First-principles data

Task: estimate the AM05 result for MnCo2 in Fd-3m.
Answer: theoretical energy band gap 0.00 eV

Task: estimate the r²SCAN+D3(BJ) result for NbSeS in #160 ((1+1) SL).
Answer: B0 51 GPa

Task: estimate the MACE-MPA-0 (machine-learned potential) result for Mg2Zn2Cd2S4TeSe in #8 ((2+2) SL).
Answer: formation energy -0.84 eV per atom

Q: What does SevenNet-0 (machine-learned potential) give for Y2Ir2Zn in #71?
A: The Debye temperature ΘD from the average sound velocity is 204.6 K.

Task: estimate the rev-vdW-DF2 result for Zr4CN2 in #119.
Answer: density of states N(E) averaged over approximately EF ± 0.4 eV 0.526 states/eV per atom

Q: What does DFT-r2SCAN give for wurtzite GaAs in #186 (remark: doubtful)?
A: The volumetric mass density is 5.280 g cm⁻³.
Experiment gives GaAs (zincblende, F-43m) a density of 5.32 g/cm³ (300 K).

Task: estimate the PBEsol+SOC result for ReWTe4 in #187 ((1+1) SL).
Answer: net spin moment 0.00 μB/atom

Q: What does HISS give for a free-standing 2D crystal of GeP?
A: The theoretical energy band gap is 2.34 eV.

Task: estimate the rVV10 result for a free-standing 2D crystal of ordered Ga0.5Al0.5Se0.5S0.5 (180°-twisted bilayer, Se-on-S stacking) (remark: doubtful).
Answer: EA 3.58 eV

Task: estimate the DFT-PBEsol result for Mo2NiPt in P2/m (2 + 2 superlattice).
Answer: B0 283 GPa

Task: estimate the PET-OMAD-S (machine-learned potential) result for LaAlTeSe in #6 ((3+3) SL).
Answer: formation energy -1.14 eV per atom

Task: estimate the DFT-HSE06 result for SrMg2P2 in #139.
Answer: formation energy -0.94 eV per atom